DFT-r2SCAN gives a Si substitutional on N in rock-salt indium nitride [Fm-3m] (6.25% Si) an a of 4.737 Å, an average of the 6 shortest interatomic distances from the doping site of 2.523 Å and a change in cell volume per atom of 4.854 %. DFT-PBE predicts that a Hg substitutional on Ga in zinc-blende gallium bismuthide (1 in 16) has an a of 6.465 Å, an average of the 4 shortest interatomic distances from the doping site of 2.887 Å and a change in cell volume per atom of 0.588 %. DFT-r2SCAN predicts that Cl substituting for C (next to 3 Hf, 1 Nb and 2 Ti) in TiHf2NbC4 [P-1] (1 in 16) has an a of 3.224 Å, a lattice constant b of 5.604 Å, a c of 5.599 Å, an average of the 6 shortest interatomic distances from the doping site of 2.508 Å and a change in cell volume per atom of 3.015 %. DFT (LDA) predicts that Pt3PdSi4 (platinum palladium silicide) [Pm] (under +1.5% of biaxial strain in the (010) plane (on the ordered crystal's own axes)) has an a of 5.622 Å, a lattice constant b of 3.503 Å and a c of 6.016 Å. DFT-PBE predicts that Bi substituting for Cr in BaCrO2 [P4/mmm] (1 in 8) has an a of 4.123 Å, a c of 3.857 Å, an average of the 4 shortest interatomic distances from the doping site of 2.264 Å and a change in cell volume per atom of 4.104 %. DFT-PBE predicts that a Cu substitutional on Fe in FeCo3B2 (iron cobalt boride) [Fmm2] (1 in 6) has an a of 4.223 Å, a lattice constant b of 7.135 Å, a c of 7.025 Å, an average of the 15 shortest interatomic distances from the doping site of 2.491 Å and a change in cell volume per atom of 0.063 %. DFT-PBEsol predicts that a Nb substitutional on Ti (site 3 of 4) in TiSiC2 [P3m1] (1 in 12) has an a of 3.204 Å, a c of 20.93 Å, an average of the 4 shortest interatomic distances from the doping site of 2.025 Å and a change in cell volume per atom of 0.460 %. PBE+D3(BJ) gives Bi2Sb2S3Se3 [Pm] an a of 11.20 Å, a lattice constant b of 3.969 Å, a c of 11.52 Å and an angle β between the conventional lattice vectors a and c of 91.04 °. DFT-r2SCAN gives Ga substituting for Ge in A15 Nb3Ge [Pm-3n] (25% Ga) an a of 5.148 Å, an average of the 12 shortest interatomic distances from the doping site of 2.894 Å and a change in cell volume per atom of 0.179 %. DFT-PBEsol predicts that a C substitutional on N (site 3 of 3) in Hf3Zr2N5 (hafnium zirconium nitride) [Immm] (20% C) has an a of 3.213 Å, a lattice constant b of 4.538 Å, a c of 16.06 Å, an average of the 6 shortest interatomic distances from the doping site of 2.268 Å and a change in cell volume per atom of 1.648 %. DFT-PBEsol predicts that TiNiSi4 (titanium nickel silicide) [R-3m] has an a of 3.642 Å and a c of 22.65 Å. DFT-PBEsol predicts that a S substitutional on P in niobium phosphide [Fdd2] (under +0.75% of biaxial strain in the (110) plane, 5.56% S) has an a of 4.669 Å, a lattice constant b of 4.726 Å, a c of 11.39 Å, an average of the 6 shortest interatomic distances from the doping site of 2.525 Å and a change in cell volume per atom of -0.142 %. DFT-PBEsol gives ZrGeSb [P4/nmm] an a of 3.782 Å, a c of 8.595 Å, a ρ of 7.718 g cm⁻³, an average nearest-neighbor distance ⟨dNN⟩ of 2.822 Å and a smallest interatomic separation of 2.674 Å. DFT-PBEsol predicts that a Sn substitutional on Zr in intermetallic ZrHg3 [Pm-3m] (1 in 8) has an a of 4.390 Å, an average of the 12 shortest interatomic distances from the doping site of 3.174 Å and a change in cell volume per atom of 1.450 %. DFT-r2SCAN gives a Si substitutional on Bi in BiTaN2S [P-6m2] (1 in 6) an a of 3.560 Å, a c of 13.99 Å, an average of the 3 shortest interatomic distances from the doping site of 1.729 Å and a change in cell volume per atom of -1.728 %. DFT-PBE gives C14 SrMg2 an a of 6.484 Å and a c of 10.34 Å. Measurements on it find a = 6.439, c = 10.494 Å (MgZn2 type (C14)). DFT-r2SCAN gives As substituting for Ge (site 3 of 7) in Ge7Si9 [P3m1] (14.3% As) an a of 3.925 Å, a c of 25.59 Å, an average of the 4 shortest interatomic distances from the doping site of 2.433 Å and a change in cell volume per atom of 0.656 %. DFT (LDA) gives Ga6PAs5 [P3m1] an a of 3.942 Å and a c of 19.30 Å. DFT-PBEsol gives Ni9Al2Ge [P-3m1] an a of 4.979 Å, a c of 6.097 Å, a ρ of 8.307 g cm⁻³, an average nearest-neighbor distance ⟨dNN⟩ of 2.475 Å and a smallest interatomic separation of 2.470 Å. DFT-PBE gives a Ta substitutional on Zr in Hf3ZrN4 (hafnium zirconium nitride) [Pm-3m] (1 in 4) an a of 4.538 Å, an average of the 6 shortest interatomic distances from the doping site of 2.242 Å and a change in cell volume per atom of -0.789 %. DFT-PBE predicts that a Ga substitutional on Si in silicon carbide [I-4m2] (under -1.2% of biaxial strain in the (001) plane, 1 in 16) has an a of 3.060 Å, a c of 4.452 Å, an average of the 4 shortest interatomic distances from the doping site of 2.001 Å and a change in cell volume per atom of 0.860 %. DFT-PBEsol gives a S substitutional on Cl in Ba2PCl [R-3m] (1 in 7) an a of 4.566 Å, a c of 22.39 Å, an average of the 6 shortest interatomic distances from the doping site of 3.219 Å and a change in cell volume per atom of -0.692 %. DFT-r2SCAN gives a Te substitutional on Se (next to 6 Pb) in Pb2SnSe3 (lead tin selenide) [P-3m1] (1 in 12) an a of 4.353 Å, a c of 10.69 Å, an average of the 6 shortest interatomic distances from the doping site of 3.181 Å and a change in cell volume per atom of 1.492 %. r²SCAN+D3(BJ) gives InGaSeTe [R3m] an a of 4.045 Å and a c of 25.31 Å.